formula; symmetry; theory; result
SbP4O12; P-1; DFT-r2SCAN; "NN P–O separation 1.44 Å; NN Sb–O separation 1.95 Å"
LaRh2GeP; P4/nmm; DFT-r2SCAN; "G 58.1 GPa; modulus of elasticity 155 GPa; Poisson's ratio σ 0.33; mass density 8.47 g/cc; modulus of hydrostatic compression 155 GPa; elastic anisotropy index Aᵁ 0.48"
tetragonal Hf2NbZn; #123; DFT-r2SCAN; "real part of the dielectric function at 633 nm 1.7; imaginary part of the dielectric function at 633 nm 16"
tetragonal Sr2La4Bi3N2; #139; r2SCAN+rVV10; "real part of the dielectric function at 633 nm 11; imaginary part of the dielectric function at 633 nm 6.0"